Mn4SiB(0001) surface [P3m1, trigonal] by r2SCAN meta-GGA → E_surf 1.32 J m⁻²
NdTh2Sb3Te [Cc] by r2SCAN+rVV10 → formation energy per atom -1.27 eV per atom
Hg6Ti2VS6 [R-3, rhombohedral] by r2SCAN meta-GGA → calculated band gap 0.00 eV
LiOH(001) surface [P4/nmm, tetragonal] by r2SCAN meta-GGA → IP 5.26 eV
La2Ni17 [R-3m] by r2SCAN meta-GGA → shear modulus 76 GPa, E 196 GPa
FeRu3 [P-6m2, hexagonal] by PBEsol+DMFT at 600 K with a fixed double counting → DMFT magnetic-ion character of the band-edge states (lesser of the two edge values, 0 if there is no gap or a broad band defines it) 0.00 %
Ag3ZrNbS5 [P3, trigonal], spin-unpolarized by r2SCAN+rVV10 → D_calc 5.23 g/cm^3, cohesive energy 4.67 eV per atom, total density of states (TDOS) at EF 0.147 per eV per atom
Cu3Sn [Pmma], (100) surface by DFT (PBEsol) → electron work function 4.57 eV
Mn3Co2Ge3 [P63/mcm] by r2SCAN meta-GGA → mean atomic volume 13.1 Å³ per atom
Ti2FeRu [Fm-3m, cubic] by r2SCAN meta-GGA → total magnetic moment per atom 0.00 μ_B/atom
CaRuO4 [P-1, triclinic] by r2SCAN meta-GGA → formation energy per atom -1.81 eV per atom
Zr2W3B3 [C2/m, monoclinic], spin-unpolarized by r2SCAN meta-GGA → mean atomic volume 13.2 Å³ per atom